Computed values

C₈H₈B₂F₄ [P2₁/c, No. 14] was studied in HSE06, where its calculated band gap equals 3.90 eV.
C₁₀H₉O₃N₂Cl·H₂O [P1, No. 1] was studied in r2SCAN+rVV10, where its hole mass (along a) equals 1.6 m_e and its hole mass (at 7° from c) equals 8.6 m_e.
Within r2SCAN, AlAuZr₆ [P4/mmm, No. 123] is found to have a unscreened plasma energy of free electrons of 3.33 eV, a least unscreened plasma energy over polarisations of 2.95 eV, a lowest plasmon of 15.85 eV, a plasmonic quality −ε1/ε2 at 633 nm of 0.38, a sunlight absorbed by an opaque piece of 36 % and a daylight through a 10 nm film of 23 %.
Tl₃K₆Cl₁₄ [P3, No. 143] was studied in r2SCAN+rVV10, where its electron mass (in the ab plane) equals 14 m_e and its electron mass (along c) equals 46 m_e.
Pu2Cl3F [C2/m] was studied in r2SCAN+U, where its states at the Fermi level equals 0.73 per eV per atom.
BaPd3Zn9 [C2/m] was studied in r2SCAN, where its width of hyperbolic range equals 0.00 eV and its mean interband ε2 from 800 to 2500 nm equals 54.
In₇Ir₂Zr [I4/mmm, No. 139] was studied in r2SCAN, where its states at the Fermi level per eV per atom of its element (Zr 4d) equals 0.59, its states at the Fermi level per eV per atom of its element (Ir 5d) equals 0.41, its states at the Fermi level per eV per atom of its element (In 5s) equals 0.028 and its states at the Fermi level per eV per atom of its element (In 5p) equals 0.18.
BiIrS [Pca21] was studied in r2SCAN, where its elastic constant (C44) equals 71.2 GPa, its elastic constant (C55) equals 70.8 GPa and its elastic constant (C66) equals 72.9 GPa.
Nb₃SCl₇ [P3m1, No. 156] was studied in r2SCAN + spin-orbit coupling, where its valence spin splitting equals 0.00 meV and its conduction spin splitting equals 0.00 meV.
Within r2SCAN, Rb4KHg3F12 [Im-3m] is found to have an elastic constant (C11) of 74.6 GPa, an elastic constant (C12) of 30.6 GPa and an elastic constant (C44) of 6.6 GPa.
Within r2SCAN, Ag₄SF₄ [C2/m, No. 12] is found to have a shear modulus of 9.9 GPa, a Young's modulus of 28.2 GPa, a Poisson ratio of 0.42, a density of 6.21 g/cm³, a hydrostatic bulk modulus of 61.5 GPa and a universal anisotropy index of 4.1.
Within r2SCAN+rVV10, Y6SbAs2Se3 [C2/m] is found to have an interband ε2 (0.5 eV) of 26, an interband ε2 (0.75 eV) of 7.0, an interband ε2 (1 eV) of 2.8, an interband ε2 (1.25 eV) of 1.6, an interband ε2 (1.5 eV) of 1.1 and an interband ε2 (2 eV) of 2.6.